DFT results

## SiCl2N(C(CH3)(NCH(CH3)2))(CH(CH3)2)* → iPr-amd* + SiCl2* on the Co/Si-terminated CoSi2(110) surface, iPr-amd: N,N'-diisopropylacetamidinate
rev-vdW-DF2 results
N-Si distance in the transition state (breaking bond): 2.44 Å
magnitude of the transition state's imaginary frequency (rigid slab): 135 cm-1
net Bader charge on the adsorbate in the transition state: -0.41 e
zero-point correction to the forward barrier: -0.04 eV